Calculated properties

When a single Pt adatom on graphene under 1.5% of biaxial tension is calculated with PBEsol (remark: the same calculation in r2SCAN+rVV10 missed its lab check on barriers), the hopping diffusion barrier E_hop along the lowest-barrier direction is 0.155 eV.
We ran PBEsol on one W adatom on strained Mo(110) (εxx = εyy = +1.5%) (remark: not checked against measurements) and found that its hopping diffusion barrier E_hop along the lowest-barrier direction is 0.727 eV.